We ran PET-OMAD-S (machine-learned potential) on a Sc-for-Ba substitution in tetragonal BaTiO3 (1-in-8 replacement) and found that its substitution energy is 0.4 eV.
When a Br-for-S substitution (next to 3 Mo) in WMoS2Te2 [R3m] (1-in-8 replacement) is calculated with HSE06 (remark: doubtful: it includes the strain energy of another functional's geometry), the substitution energy is 1.2 eV.
When a Ti-for-Hf substitution (site 2 of 2) in Hf2TaSnS8 [P3m1] (1-in-8 replacement) is calculated with PET-OMAD-S (machine-learned potential) (remark: doubtful: it includes the strain energy of another functional's geometry), the substitution energy is 0.8 eV.
When a Mo-for-Ti substitution (8-fold site) in Ti3Co5 [Cmmm] (1-in-12 replacement) is calculated with PBEsol, the substitution energy is 1.3 eV.
When a Zr-for-Ti substitution in TiNbCo4Al2 [P-4m2] (1-in-4 replacement) is calculated with SevenNet-0 (machine-learned potential), the substitution energy is 0.6 eV.
We ran TM on Ti substituting for Sc in Heusler ScPd2Sn [Fm-3m] (1 in 8) (remark: doubtful: it includes the strain energy of another functional's geometry) and found that its substitution energy is 0.9 eV.
When an I-for-S substitution (3-fold site) in Bi3S4 [R-3m] (1-in-16 replacement) is calculated with LDA, the substitution energy is 0.2 eV.
We ran rVV10 on a Pb-for-Sn substitution in Hf2SnS3Se3 [P3m1] (1-in-4 replacement) and found that its substitution energy is 1.1 eV.
We ran MACE-MPA-0 (machine-learned potential) on a Ru-for-Ta substitution in L12 TaCo3 [Pm-3m] (1-in-8 replacement) and found that its substitution energy is 2.0 eV.
When Cl substituting for F (site 1 of 6) in PdAgF6 [P-1] (1 in 36) is calculated with HSE06 (remark: doubtful: it includes the strain energy of another functional's geometry), the substitution energy is 1.2 eV.
We ran r²SCAN on a Si-for-Ga substitution in Ni3Ga2Al [P-3m1] (1-in-12 replacement) and found that its substitution energy is -0.2 eV.
We ran r2SCAN+D3(BJ)-ATM on an Ir-for-Cu substitution in Cu3Au-type PdCu3 (1-in-24 replacement) and found that its substitution energy is 1.0 eV.
We ran TM on a Hf-for-Sc substitution in Li2YScSe4 [P2/m] (1-in-4 replacement) (remark: doubtful: it includes the strain energy of another functional's geometry) and found that its substitution energy is 1.4 eV.
We ran r2SCAN+D3(BJ) on Si substituting for Sb (3-fold site) in stibnite Sb2S3 [Pnma] (1 in 16) and found that its substitution energy is 0.5 eV.
We ran r²SCAN on a Bi-for-Te substitution (site 1 of 3) in a sheet of WMoSeTe3 (1-in-18 replacement) and found that its substitution energy is 1.6 eV.
We ran HSE06 on a F-for-O substitution in CsRb2IrO4 [I-4m2] (1-in-16 replacement) and found that its substitution energy is -2.4 eV.
When a Ga-for-Ge substitution (site 1 of 8) in TaNb2MoGe8 [Pm] (1-in-16 replacement) is calculated with r2SCAN+SOC (remark: doubtful: it includes the strain energy of another functional's geometry), the substitution energy is 0.6 eV.
We ran r2SCAN+D3(BJ) on an O-for-C substitution (site 2 of 3) in Ti4W4C5 [R3m] (1-in-10 replacement) and found that its substitution energy is -2.0 eV.
When a K-for-Sr substitution (13-fold site) in BaSr3Zn2 [P4mm] (1-in-12 replacement) is calculated with PET-OMat-S (machine-learned potential), the substitution energy is 0.7 eV.
We ran r2SCAN+D3(BJ)-ATM on an As-for-Te substitution (site 1 of 4) in HfTiSe2Te2 [P3m1] (1-in-12 replacement) and found that its substitution energy is 0.7 eV.
We ran r2SCAN+rVV10 on a Cr-for-Nb substitution in VTa2NbC4 [R-3m] (1-in-4 replacement) (remark: doubtful: the cells may be in different spin or electronic states, so their differences needn't come from the stated change) and found that its substitution energy is 1.5 eV.
We ran PBEsol on a Ti-for-W substitution in BaW4O12 [Im-3m] (1-in-8 replacement) (remark: doubtful) and found that its substitution energy is -1.6 eV.
When a C-for-Si substitution (site 5 of 7) in Sn4Ge5Si7 [P3m1] (1-in-21 replacement) is calculated with PBEsol (remark: doubtful), the substitution energy is 2.6 eV.
We ran vdW-DF3-opt2 on a Pd-for-Au substitution (next to 7 Au and 3 In) in Au7In3 [P-3c1] (1-in-42 replacement) (remark: doubtful: it includes the strain energy of another functional's geometry) and found that its substitution energy is -0.5 eV.